DFT results

When one impact of a neutral 50 eV Ne atom on bare silicon (100) with p(2×2) dimer buckling (incident along the normal, on a line that passes 1.79 Å from Si at the top and 0.84 Å from Si 1.4 Å below the top, slab at 0 K, depths below the host's highest atom, negative above it) is calculated with r2SCAN molecular dynamics (remark: one trajectory, not a mean), the slab KE at t = 0.6 fs is 0.00 eV, the slab KE at t = 3.6 fs is 0.00 eV, the slab KE at t = 6.6 fs is 0.00 eV, the slab KE at t = 9.6 fs is 0.03 eV, the slab KE at t = 12.6 fs is 0.16 eV and the slab KE at t = 15.8 fs is 0.85 eV.